Calculations on Cl on the Si site at the (113) twin boundary in C54 TiSi₂ (0.72 nm² of boundary area per solute atom, cell axes in order of increasing length a, b, c) with PBEsol (remark: not checked against measurements) yield a solute segregation energy to the energetically preferred site from a substitutional site in bulk TiSi₂ (negative if bound) of -0.75 eV.